DFT results

With MACE-MPA-0 (machine-learned potential), we obtain for HfZr2C3 [P3m1] a heat of formation of -0.32 eV/atom.

Calculations on GaBr2I [P6_3/mmc] with r2SCAN yield a heat of formation of -0.40 eV/atom.

With PET-OMat-S (machine-learned potential), we obtain for KNaCdTe2 [I-4m2] a heat of formation of -0.79 eV/atom.

Calculations on ScNbV2P2 [I4mm] with PBEsol yield a heat of formation of -1.06 eV/atom.